[r2SCAN meta-GGA] triclinic ordered Si₀.₅Ge₁.₅N₂O [#1], neutral nitrogen vacancy (VN) (site 4 of 4), 30-atom host supercell: computed largest spacing between adjacent energy levels near the Fermi level = 1.538 eV, computed energy gap between occupied and unoccupied states = 0.907 eV
[r2SCAN meta-GGA] orthorhombic Rb₂CoSe₂ [#72] (remark: not the ground state): computed largest spacing between adjacent energy levels near the Fermi level = 0.903 eV, computed energy gap between occupied and unoccupied states = 0.903 eV